Computed values

With TASK, we obtain for a near-interfacial H_i defect in the a-HfO2/single-layer WS2 heterostructure (5.6 Å into the amorphous HfO2 from interface 2, bonded to 1 O at charge +1, bonded to 3 Hf at charge -1) (remark: one site in one model; shallow levels aren't counted; its depth differs with its charge) a q (stable for all EF in the 1L-WS2 gap) of 1 e.